| formula | space group | system | theory | remark | result |
|---|---|---|---|---|---|
| hydroxylated α-cristobalite SiO2(101) (single silanols, 4.9 OH/nm²) | - | Cl atom (bonded to B) of intact adsorbed BCl3, surface coverage 0.61 nm⁻² | r²SCAN ΔSCF on r²SCAN+rVV10 geometries | its lab check passed, but had no case like this | Cl 2p3/2 binding energy (referenced to the vacuum level of the adsorbate-free surface, calibrated to one measured line) 204.79 eV |
| gas-phase dissociative ionization e⁻ + SiH3CH2SiH2Me → SiH3CH2SiH2 + CH3⁺ + 2 e⁻ | - | parent molecule: 1,3-disilabutane | ωB97M-V//ωB97X-D3(BJ) | not checked against measurements | thermochemical threshold at 0 K 13.59 eV |
| CH3N(CH2)CH3(ads) → CH3N(CH2)CH2(ads) + H(ads) on the Pt(111) surface | - | - | optB88-vdW//rev-vdW-DF2 | not checked against measurements | energy change of the surface reaction, each species adsorbed on its own -0.02 eV |
| elementary step CH3C(CH2)CH3* → CH3C(CH2)CH2* + H* at the Al/Sc-terminated (111) surface of Al3Sc | - | - | rev-vdW-DF2 | not checked against measurements | energy change of the surface reaction, each species adsorbed on its own -0.18 eV |
| the reaction Ta(N(CH3)2)(NH2)* → Ta(NH2)* + N(CH3)2* on N-terminated ε-TaN(10-11) | - | - | r²SCAN+rVV10//rev-vdW-DF2 | the same calculation in rev-vdW-DF2 missed its lab check | Ea from the adsorbed reactant 1.12 eV |
| a-InGaZnO4 (6.9 OH/nm²) | - | surface Ga atom (bonded to 3 O, and to Cl of the adsorbate; 1.1 Å below the adsorbate-free surface's top heavy atom) beside reacted MoO2Cl2 (split into ClMoO2 (on O) and Cl (on Ga)), surface coverage 0.86 nm⁻² | r²SCAN ΔSCF on r²SCAN+rVV10 geometries | its lab check passed, but had no case like this; one small patch, and a learned potential made the glass; the surface is metastable, as it has a lower form; other products may be lower | Ga 2p3/2 relative binding energy (substrate line set to zero) 0.81 eV; Ga 2p3/2 core-level shift excluding final-state screening, relative to the same line of the substrate 0.48 eV; core-hole screening contribution to the Ga 2p3/2 BE shift relative to the substrate signal 0.33 eV |
| reaction SiBr* + H* → HBr* + Si* on Si-terminated hexagonal MoSi2(10-11) | - | - | harmonic transition-state theory on optB88-vdW//rev-vdW-DF2 | the same calculation in rev-vdW-DF2 missed its lab check on barriers | log10 of the forward rate constant in site⁻¹ s⁻¹ at 200 °C and unit coverages -5.5; log10 of the forward rate constant in site⁻¹ s⁻¹ at 300 °C and unit coverages -2.2; log10 of the forward rate constant in site⁻¹ s⁻¹ at 400 °C and unit coverages 0.1; log10 of the backward rate constant in site⁻¹ s⁻¹ at 300 °C and unit coverages 8.4 |
| SiH3Cl adsorbed on Si(100)-(2×1), with one Cl on each dimer atom | - | coverage 0.85 per nm², intact | r²SCAN+rVV10 | - | surface distortion energy 0.00 eV; adsorbate contribution to the deformation energy 0.00 eV; adsorbate-surface interaction energy relative to the deformed fragments -0.20 eV; E_ads,nl (nonlocal dispersion part of the adsorption energy) -0.13 eV; ΔZPE_ads 0.02 eV; highest harmonic vibrational frequency of the adsorbate 2261 cm⁻¹ |
| single Fe atom on freestanding single-vacancy (SV) graphene, one C atom removed | - | - | r²SCAN+rVV10 | this method missed its lab check; an electronic state is unsure | ETS (through-sheet penetration, free atom = 0) -4.09 eV; transition-state energy for passing through the sheet, relative to bulk Fe 0.79 eV; transition-state energy for passing through the sheet, relative to an adatom on the pristine sheet -3.43 eV |
| Al6Re | Cmcm, orthorhombic | rhenium-on-aluminum antisite defect (Re_Al), Al-8f site | DFT-r2SCAN | - | relaxation volume in a 224-site supercell -3.0 Å³; distance from the point-defect atom to the closest aluminum atom 2.46 Å; off-centre displacement of the Re defect atom from its site 0.11 Å |
| bare Ru(0001) | - | reaction CoCp(CO)2 → C7H4CoO2* + H* (by C-H scission; CoCp(CO)2 = dicarbonyl(cyclopentadienyl)cobalt), 1.01 nm² cell | optB88-vdW//r²SCAN+rVV10 | not checked against measurements | ΔE_rxn (separated reactants → adsorbed products) -2.95 eV |
| gas-phase dissociative electron attachment e⁻ + ZnEt2(py) → ZnEt(py)⁻ (as loosely held pieces) + C2H5 | - | py: pyridine | r²SCAN-D4//ωB97X-D3(BJ) | not checked against measurements | thermochemical threshold at 0 K 1.99 eV |
| Al(N(CH3)2)_ads + H_ads → Al_ads + HN(CH3)2_ads on an IrAl(110) slab with a mixed Al/Ir top layer | - | - | r²SCAN+rVV10//rev-vdW-DF2 | this method puts whole depositions too far uphill | energy change of the surface reaction, each species adsorbed on its own 0.97 eV |
| the reaction Cu(cod)* → Cu(cyclo[CH2CH2CHCHCH2CHCHCH])* + H* on Cu(111) | - | cod: 1,5-cyclooctadiene | rev-vdW-DF2 | this method puts whole depositions too far uphill | energy change of the surface reaction, each species adsorbed on its own 0.87 eV |
| 3C-SiC | F-43m | Mn on C's site | DD-RSH-CAM | a charge may not be stable; a further charge may be stable; this method missed its lab check | highest thermodynamically stable charge state 3 e |
| free-standing (010) slab of polar orthorhombic (Pca21) HfO2 with 4 cation layers | - | bulk P ∥ c, clean slab | r²SCAN+rVV10 | not checked against measurements; it may have no barrier to the lower form; only metastable; the k-mesh can miss a band edge | ionisation potential averaged over the two faces 7.45 eV; Eea averaged over the two sides 3.14 eV; computed band gap (counting any surface states) 4.31 eV |
| hydroxylated wurtzite ZnO(0001), with 5.6 bridging OH per nm² | - | reaction O-H* + MoO2Cl2 → O-MoO2Cl* + HCl (first ligand exchange), 1.08 nm² cell | r²SCAN+rVV10 | this method missed its lab check on barriers; a higher saddle may lie on the way; the polar slab has an unscreened field | transition-state energy relative to the separated reactants -1.75 eV; reverse reaction barrier relative to the adsorbed product state 0.19 eV |
| adsorbed-state dissociation Ni(CH3CH(CH3)NCHCHNC(CH3)CH3)* → Ni* + CH3CH(CH3)NCHCHNC(CH3)CH3* on NiAl(110) terminated by both Al and Ni | - | - | rev-vdW-DF2 | an earlier saddle may be higher; the saddle is mainly another motion than the bond's breaking | r(Ni···C) of the scissile bond in the transition structure 2.95 Å; absolute value of the transition-state imaginary frequency, frozen slab 109 cm⁻¹; net charge on the adsorbate at the saddle point (Bader partitioning) -1.75 e; ZPE difference between transition state and initial state -0.04 eV |
| Sn–O bond-breaking reaction between OH⁻ and Sn(OH)3-OSi(OH)3 (tin silicate in the cluster approximation) under aqueous conditions | - | 3 extra explicit H2O, [etchant] = 1 M, hydrolysis pathway | ωB97M-V/C-PCM//B3LYP-D4 | this method missed its lab check; includes the metal's uptake of water; the metal may hold too few waters; forms with a further bridge, which can be much lower, were left out | relative Gibbs energy of the pre-reactive complex (25 °C, separated reactants as zero) -117.5 kJ mol⁻¹; relative Gibbs energy of the post-reaction complex (25 °C, separated reactants as zero) -96.3 kJ mol⁻¹ |
| clean (0001) face of β-Si3N4 | - | reaction HfCl3* → HfCl2* + Cl* (further dissociation; following HfCl4 → HfCl3* + Cl*; the grafted Hf is bonded to three N of the surface), 1.50 nm² supercell | HSE06-D3(BJ)//r²SCAN+rVV10 | not checked against measurements | ΔrE 0.34 eV |
| reaction [SiF3–OB(OH)3]⁻(aq) + HF2⁻(aq) (Si–O cleavage, borosilicate glass cluster model) | - | microsolvated by 3 extra waters, 1 mol/L etchant, associative route | LC-ωPBE-D3(BJ)/SMD//B3LYP-D4 | this method missed its lab check; continuum solvation is poor at so high a charge | G_rel of the 3rd intermediate (adduct, T = 25 °C, zero at isolated reactants) -5.5 kJ mol⁻¹; G_rel of the 4th TS (Si–O bond-breaking step, 25 °C, separated reactants as reference) 21.3 kJ mol⁻¹; relative Gibbs energy of the post-reaction complex (25 °C, separated reactants as zero) -24.1 kJ mol⁻¹ |
| Sn on W's site beside a vacancy of S in free-standing monolayer 2H-WS2 | - | - | r²SCAN+rVV10 | such values missed their lab check | (+/0) thermodynamic transition level above the valence band edge 0.07 eV; (+/0) thermodynamic transition level below the conduction band edge 1.90 eV; defect level ε(+1/0) with respect to the vacuum level -5.88 eV; (0/−) thermodynamic transition level above the valence band edge 0.99 eV; (0/−) thermodynamic transition level below the conduction band edge 0.98 eV; defect level ε(0/-1) with respect to the vacuum level -4.96 eV |
| GaP | F-43m, cubic | Zn substituting for Ga at the Ga core of a 90° Shockley partial, Burgers vector 1/6⟨112⟩, line along ⟨110⟩, glide plane (111), core structure: glide set, with the double-period reconstruction, one defect per 15.4 Å of line | HSE06 on r²SCAN geometries | not checked against measurements | thermodynamically stable defect charge state at the core, midgap Fermi level 1 e; thermodynamically stable defect charge state in bulk, midgap Fermi level -1 e |
| non-crystalline In–Ga–Zn oxide with [In]:[Ga]:[Zn] = 1:1:2 | - | O atom (bonded to 1 Ga and 2 Zn; 2.00 Å from the defect) at an O vacancy holding two H (charge +2; as one H on metal and a hydroxyl; the missing O was bonded to 3 In and 1 Zn; nearest metals Zn at 1.9 Å, In at 2.0 Å, In at 2.3 Å, In at 2.9 Å and Zn at 3.7 Å) | LAK on r²SCAN geometries | such values missed their lab check; a learned potential made the glass | ¹⁷O quadrupolar coupling constant C_Q -3.84 MHz |
| the gas-phase dissociation RhH(CO)3 → Rh(CO)3 + H | - | - | ωB97M-V//ωB97X-D3(BJ) | not checked against measurements | BDE at 0 K 3.06 eV |
| AlN | - | manganese incorporated on the aluminum sublattice (Mn_Al), lowest-energy configuration for each charge state | DFT-r2SCAN | not checked against measurements | lowest of the three principal elastic dipole components, charge -1, Fermi level pinned to the VBM (positive = lattice dilation) 1.8 eV; middle of the three eigenvalues of the elastic dipole P, charge state q = -1, Fermi level pinned at the VBM, P > 0 for expansion 11.2 eV; P_max(q = -1, EF = E_VBM), largest eigenvalue of the elastic dipole tensor (positive = expansion) 11.2 eV |
| CF3COOH adsorbed on bare CoSi2(111), ending in a Si-Co-Si trilayer | - | coverage 0.91 per nm², reacted: split into OH (on Co and Si) and C2OF3 (on Co and Si), 1 C-O bond opened | vdW-DF2 | not checked against measurements; other products may be lower | reactive chemisorption energy, gas-phase reference (negative = exothermic) -1.14 eV |
| SiBCN glass (H atomic fraction 8%, model stoichiometry Si28B24N54C8H10) | - | reaction Si-N + HF → Si-F + H-N of one molecule with one Si-N bond, prior to adsorption, one representative bond of length 1.78 Å between the Si to be attacked (bound to 4 N) and the leaving N (bound to 3 Si, at 111° and 122° to the bond) | r²SCAN+rVV10 | the glass is a bond-switching model | atoms-in-molecules (AIM) charge on the Si undergoing attack 3.08 e; Bader charge on the leaving N atom -2.32 e |
| anatase (TiO2) | - | nitrogen interstitial (N_i), minimum-energy geometry along the jump path | DFT-PBEsol | not checked against measurements | lowest of the three principal elastic dipole components, charge +3, Fermi level pinned to the VBM (positive = lattice dilation) 14.5 eV; middle of the three eigenvalues of the elastic dipole P, charge state q = +3, Fermi level pinned at the VBM, P > 0 for expansion 16.5 eV; P_max(q = +3, EF = E_VBM), largest eigenvalue of the elastic dipole tensor (positive = expansion) 18.9 eV |
| superlattice of alternating rutile TiO2 and SiO2 layers in the (110) orientation | - | 1 and 3 cation planes in turn, stress-free, space group Pmm2, the ideal rutile cell's axes a ≤ b | PBEsol on r²SCAN+rVV10 geometries | not checked against measurements | mean Born effective charge Z*aa of O -2.15 e; mean O BEC along b -2.15 e; mean Z*cc(O) -2.39 e |
| dissociative electron attachment to gas-phase TiCl4(OH2) yielding Cl⁻ and TiCl3(OH2) | - | - | r²SCAN-D4//ωB97X-D3(BJ) | not checked against measurements | thermochemical threshold at 0 K 0.09 eV |
| hexagonal La2O3 | P-3m1 | vacancy of O, charge +1, spin 1/2, on the O site with 6 La at a mean 2.73 Å, about D3d symmetry, nucleus: O with 4 La at 2.36 to 2.48 Å, 2.36 Å from the atom with the most spin, mean of 6 alike | r²SCAN on HSE06 geometries | in a test radical the isotropic part was over 25% off the all-electron value | ¹⁷O isotropic hyperfine coupling constant -2.85 MHz; anisotropic part b of the ¹⁷O hyperfine interaction (A∥ = a_iso + 2b) -1.07 MHz |